Simulation summary

Calculations on As2 Ta1 (space group C2/m, #12) with optB88-vdW (remark: doubtful: it includes the strain energy of another functional's geometry) yield a ΔE<sub>f</sub> of -0.39 eV atom⁻¹.
With DFT (LDA), we obtain for Au1 S1 Sc1 Se1 (space group P3m1, #156) (remark: doubtful: it includes the strain energy of another functional's geometry) a ΔE<sub>f</sub> of -0.95 eV atom⁻¹.
Calculations on Br4 Ca4 Si1 (space group P-43m, #215) with PET-OMAD-S (machine-learned potential) yield a ΔE<sub>f</sub> of -1.35 eV atom⁻¹.
Calculations on In4TeSeS2 (space group Pm) with DFT (LDA) (remark: doubtful: it includes the strain energy of another functional's geometry) yield a ΔE<sub>f</sub> of -0.49 eV atom⁻¹.
With DFT-PBE, we obtain for In3 N8 Sc5 (space group Cmm2, #35) (remark: doubtful: it includes the strain energy of another functional's geometry) a ΔE<sub>f</sub> of -1.08 eV atom⁻¹.
With DFT (LDA), we obtain for Ge1 Si5 (space group C2/m, #12) a ΔE<sub>f</sub> of 0.00 eV atom⁻¹.
With MS2, we obtain for B4 Ni3 Os1 (space group Pm, #6) (remark: doubtful: it includes the strain energy of another functional's geometry) a ΔE<sub>f</sub> of -0.12 eV atom⁻¹.
With BLYP, we obtain for Hf3SiO8 (space group Cmmm) a ΔE<sub>f</sub> of -3.30 eV atom⁻¹.
With MACE-MPA-0 (machine-learned potential), we obtain for Au9Cd3Sn2Pb (space group R3) a ΔE<sub>f</sub> of -0.12 eV atom⁻¹.
Calculations on spinel MgGa2O4 (space group Fd-3m) with PBE+D3(BJ) yield a ΔE<sub>f</sub> of -2.21 eV atom⁻¹.
With DFT-PBE, we obtain for rocksalt ScBi (remark: doubtful: it includes the strain energy of another functional's geometry) a ΔE<sub>f</sub> of -0.68 eV atom⁻¹.
With SevenNet-l3i5 (machine-learned potential), we obtain for Al1 Nb1 O8 Zr2 (space group I-4, #82) a ΔE<sub>f</sub> of -3.00 eV atom⁻¹.
With DFT-PBE, we obtain for Cd1 Hg1 Se8 Zn6 (space group Cm, #8) a ΔE<sub>f</sub> of -0.61 eV atom⁻¹.
With DFT-PBE, we obtain for Cu2 Se1 Te1 (space group P-6m2, #187) a ΔE<sub>f</sub> of 0.00 eV atom⁻¹.
With PET-OMat-S (machine-learned potential), we obtain for a sheet of Nb1 P1 S2 Sc1 (space group R3m, #160) (1-layer slab) (remark: doubtful: it includes the strain energy of another functional's geometry) a ΔE<sub>f</sub> of -1.17 eV atom⁻¹.
Calculations on Ge1 Hf1 O8 Si1 Zr1 (space group I-4, #82) with PW91 (remark: doubtful: it includes the strain energy of another functional's geometry) yield a ΔE<sub>f</sub> of -2.92 eV atom⁻¹.